Computed values

We ran ωB97M-V/C-PCM//B3LYP-D4 on the aqueous oxidation of the Ge-Si bond of GeH(SiH3)(OH)-SiH3 (a cluster model of SiGe) by ClO⁻ (3 further explicit waters, etchant at 1 mol/L, multistep oxidation) (remark: this method missed its lab check) and found that its ΔG_RC relative to isolated reactants (T = 25 °C) is 21.5 kJ/mol, its first transition-state free energy referenced to the reactants at infinite separation (silicon–oxygen bond formation, 25 °C) is 33.6 kJ/mol, its Gibbs free energy of the intermediate (bond intact) relative to the separated reactants at 25 °C is 23.8 kJ/mol, its Gibbs energy of the second transition state relative to the separated reactants (Ge-O forms, Ge-Si breaks and O-Cl breaks, 25 °C) is 36.9 kJ/mol and its product-complex free energy at 25 °C, referenced to the free reactants is -415.4 kJ/mol.

We ran r²SCAN on HSE06 geometries on N at the O position adjacent to Zn at the Al position in alpha-Al2O3 (charge +1, spin 1/2, about C1 symmetry, nucleus: Al with 5 O at 1.85 to 1.96 Å and 1 N at 1.94 Å, 1.94 Å from the atom with the most spin) (remark: this charge is never the stable one) and found that its ²⁷Al nuclear quadrupole coupling constant (NQCC) is -4.69 MHz and its spin-up minus spin-down electron count in the atom's Voronoi cell is 0.000 electrons.

When gaseous TaCl5(NHMe2) (name: pentachloro(dimethylamine)tantalum) is calculated with G0W0@ωB97X-D3(BJ)//ωB97X-D3(BJ) (remark: not checked against measurements), the IE of occupied level 1, numbered from the top with degenerate levels merged is 10.7 eV, the IE of occupied level 2, numbered from the top with degenerate levels merged is 11.3 eV, the IE of occupied level 3, numbered from the top with degenerate levels merged is 11.4 eV, the IE of occupied level 4, numbered from the top with degenerate levels merged is 12.4 eV, the IE of occupied level 5, numbered from the top with degenerate levels merged is 12.6 eV and the IE of occupied level 6, numbered from the top with degenerate levels merged is 13.1 eV.

We ran r²SCAN with HSE06 band edges on Pt at the Hf position in ordered Hf0.5Zr0.5O2 (P-1, #2) (chemically ordered alloy) (remark: spin-orbit coupling matters here, and is left out; less sure for a partly filled d or f shell; the host's gap may be too narrow) and found that its donor level (1+/0) above E_v is 0.97 eV, its donor level (1+/0) below E_c is 4.41 eV, its transition level (0/2-) above E_v is 2.94 eV, its transition level (0/2-) below E_c is 2.44 eV, its transition level (2-/4-) above E_v is 4.54 eV and its transition level (2-/4-) below E_c is 0.84 eV.

We ran optB88-vdW//rev-vdW-DF2 on a 1,5-cyclooctadiene (cod) adlayer on Ir(100) (1.86 nm² cell, cod: 1,5-cyclooctadiene) (remark: not checked against measurements) and found that its average adsorption energy per adsorbate at a coverage of 0.5 nm⁻² (negative if bound) is -2.76 eV, its average adsorption energy per adsorbate at a coverage of 1.1 nm⁻² (negative if bound) is -2.72 eV, its average adsorption energy per adsorbate at a coverage of 1.6 nm⁻² (negative if bound) is -2.56 eV, its average adsorption energy per adsorbate at a coverage of 2.7 nm⁻² (negative if bound) is -2.23 eV and its average adsorption energy per adsorbate at a coverage of 3.2 nm⁻² (negative if bound) is -2.02 eV.

We ran collision-limit rate theory on PBE0-D3(BJ)//ωB97X-D3(BJ) on the gas-phase ligand exchange ScH2Br + BH3 → ScH3 + BH2Br (remark: not checked against measurements; no saddle was found, and the real rate may be far lower; the pair may be trapped as a complex) and found that its base-10 logarithm of an upper limit to the limiting high-pressure rate constant k_∞ in cm³ molecule⁻¹ s⁻¹ at 100 °C is -29.1, its base-10 logarithm of an upper limit to the limiting high-pressure rate constant k_∞ in cm³ molecule⁻¹ s⁻¹ at 200 °C is -24.9, its base-10 logarithm of an upper limit to the limiting high-pressure rate constant k_∞ in cm³ molecule⁻¹ s⁻¹ at 300 °C is -22.2 and its base-10 logarithm of an upper limit to the limiting high-pressure rate constant k_∞ in cm³ molecule⁻¹ s⁻¹ at 400 °C is -20.2.

We ran r²SCAN ΔSCF on r²SCAN+rVV10 geometries on a C atom (in C4H12NSi; bonded to 3 H and C; one of 2 alike) of the adsorbed product of the step O-H* + SiH2(NEt2)2 → O-SiH2(NEt2)* + HNEt2 on HfO2(-111) (monoclinic, hydroxylated, 2.3 terminal OH + 2.3 bridging OH + 2.3 H2O per nm²) (0.76 nm⁻² coverage) (remark: not checked against measurements; the product may have lower forms) and found that its C 1s core-level shift (CLS) relative to C bonded to 3 H and C in gas-phase SiH2(NEt2)2 is -0.44 eV, its initial-state part of the C 1s shift (relative to C bonded to 3 H and C in gaseous SiH2(NEt2)2) is 0.38 eV and its final-state (screening) part of the C 1s shift (relative to C bonded to 3 H and C in gaseous SiH2(NEt2)2) is -0.82 eV.

When (CH3)2NNH2* → CH3N(CH2)NH2* + H* on acac-precovered Mo(110) (2.3 acac/nm²) (1.75 nm² cell, acac: acetylacetonate) is calculated with harmonic transition-state theory on r²SCAN+rVV10//rev-vdW-DF2 (remark: the same calculation in rev-vdW-DF2 missed its lab check on clean surfaces' barriers; the layer has a lower arrangement that the search missed; may be too fast, as any rise to the separated fragments isn't counted), the log10 of the forward rate constant in s⁻¹ at 200 °C is 8.9, the log10 of the forward rate constant in s⁻¹ at 300 °C is 9.6 and the log10 of the forward rate constant in s⁻¹ at 400 °C is 10.1.